## CuBC4N4 [P-43m], F substituting for C, 1 in 16
HISS results
net spin moment of the cell: 1 μB

## Tl₅Nb₂S₄Cl₉ [Immm], Cd_Tl (6-fold site), 1 in every 10 substituted
DD-r2SCANH results
remark: doubtful
net spin moment of the cell: 1 μB

## tetragonal HfSrO₃ [I4/mcm], In_Sr, 1 in every 8 substituted
TM results
net spin moment of the cell: 1 μB
largest spin moment on one atom: 0.383 μB

## ordered Zr₀.₂₅Ti₀.₇₅Te₂, I_Te (next to 3 Ti) in a sheet, 1 in every 24 substituted
mBEEF results
remark: doubtful
net spin moment of the cell: 0.500 μB
largest spin moment on one atom: 0.101 μB